Computed values

HfZrO4 (space group Pc, #7), F at the O position next to an O vacancy, polar orthorhombic phase, Hf and Zr in alternate (001) planes, charge 0, spin 1/2, on the O site with 2 Hf and 1 Zr at a mean 2.11 Å and the O site with 2 Hf and 2 Zr at a mean 2.19 Å, about C1 symmetry, nucleus: Zr with 7 O at 2.03 to 2.30 Å, 3.56 Å from the atom with the most spin
functional: hybrid DFT (HSE06)
remark: hardly checked against measurements for such a metal; much of the isotropic part may be the PAW potential's error; the isotropic part is numerically unsure by about 3 MHz; the orbital term is left out, and may be large; the isotropic part lacks core polarization
smallest-magnitude principal value of the ⁹¹Zr hyperfine tensor: -6.87 MHz
⁹¹Zr hyperfine interaction tensor eigenvalue of second-largest magnitude: -7.48 MHz
largest-magnitude principal value of the ⁹¹Zr hyperfine tensor: -8.71 MHz